Computed values

MoRuAl4 [Cmmm], (010) surface, 8.5 Å film
functional: PET-OMAD-S (machine-learned potential)
γ_surf: 1.3 J/m2

Cr2Fe6V [Immm]
functional: MACE-MPA-0 (machine-learned potential)
remark: doubtful: the cell and its end members may not have kept one structure
energy of mixing ΔE_mix (reference states: VCr8 and VFe8, both in space group I4/mmm): 54.52 meV/atom

AlBN2 [P3m1], neutral boron vacancy (VB), vs. pure elements, 36 atoms/cell
functional: LAK
remark: doubtful: it includes the strain energy of another functional's geometry
defect formation energy: 6.2 eV

As7Re3 [Im-3m], tin substituting for arsenic (SnAs) (next to 1 As and 3 Re), 1 out of 28
functional: GGA-PBEsol
energy of substitution: -0.2 eV

Ga4Al4P5As3 [Pmm2], neutral P interstitial, 32-atom cell
functional: r²SCAN
calculated max. energy gap near EF: 0.292 eV
calculated energy gap between occupied and unoccupied states: 0.000 eV

FeMoO4Cl [P4/nmm], sheet, 1 layer
functional: rev-vdW-DF2
remark: not the ground state
cleavage energy: 0.4 J/m2

(100) Br4Cs2Mg surface [I4/mmm], 10.7-Å-thick slab
functional: DFT-LDA
ionization potential: 5.6 eV

Sr2CuAgZn [Cm]
functional: r²SCAN
isotropic aggregate VS: 1.674 km/s
ΘD (elastic): 188.1 K

MgCdZnSe3 [Cm], neutral Se-on-Mg antisite, 36-atom cell, from the pure elements
functional: GGA-PBEsol
defect formation energy: 3.9 eV

Zn3STe2 [C222], Al substituting for Zn (next to 4 Te), 1 in 12
functional: r²SCAN
remark: doubtful
total magnetization of the cell: 0.176 μ_B
maximum site-projected spin moment: 0.031 μ_B

B4Fe [Pnnm], nickel substituting for iron (NiFe), 1 out of 8
functional: GGA-PBEsol
energy of substitution: 1.6 eV

MgTi4S8 [R-3m], Se substituting for S (4-fold site), 3.12% Se
functional: GFN1-xTB (tight binding)
remark: doubtful: it relaxed to a cell whose proportions differ from the given one's by over 8%
average DOS within approximately ±0.4 eV of the Fermi level: 1.945 states/eV per atom

As2PtSi3 [P1], gold substituting for platinum (AuPt) (site 2 of 2), 1 out of 6
functional: GGA-PBEsol
energy of substitution: 2.0 eV

Sn3GeSSe7 [P3m1], neutral Sn vacancy (site 1 of 3), 48-atom cell
functional: DD-RSH-CAM
calculated max. energy gap near EF: 0.461 eV
calculated energy gap between occupied and unoccupied states: 0.461 eV

GeRhTe3 [R-3], sheet, 1 layer
functional: rVV10
electron affinity (EA): 4.6 eV

B1 SeY
functional: HSE
average DOS within approximately ±0.4 eV of the Fermi level: 0.393 states/eV per atom

GeS4Se4SiSn2 [P-1]
functional: MS1
remark: doubtful: it includes the strain energy of another functional's geometry
energy of mixing ΔE_mix (reference states: SnGeS2Se2 and SnSiS2Se2, both in space group C2/m): -2.072 meV/atom

(10-11) BaSi2 surface [P6/mmm], 14.5-Å-thick slab
functional: HSE
E_vac − EF: 3.0 eV

Mg5Rh6V [Cmmm]
functional: PET-MAD-S 1.6 (machine-learned potential)
remark: without LO-TO splitting
highest Γ-point phonon frequency: 349 cm-1

MgIn2SnAs4 [I-42m], Ag substituting for Mg, 1 in 5
functional: GGA-PBEsol
energy of substitution: 1.8 eV

MgZr2Pt2 [P4/mbm], neutral Pt vacancy, 30-atom cell
functional: r2SCAN+SOC
average DOS within approximately ±0.4 eV of the Fermi level: 0.667 states/eV per atom

B4C2Ce2Co3Ir [C222]
functional: MACE-MPA-0 (machine-learned potential)
bulk modulus B: 185 GPa

Ca2Ge3Pd4Sc [P-4m2], antimony substituting for germanium (SbGe) (8-fold site), 16.7% Sb-doped
functional: r²SCAN
average DOS within approximately ±0.4 eV of the Fermi level: 0.514 states/eV per atom

AlMg6Zn [C2/m], neutral magnesium vacancy (VMg) (next to 2 Al, 8 Mg and 2 Zn), 32-atom supercell
functional: r²SCAN
average nearest-neighbor outward relaxation at the defect site: -0.082 angstrom
largest host-atom relaxation distance: 0.316 angstrom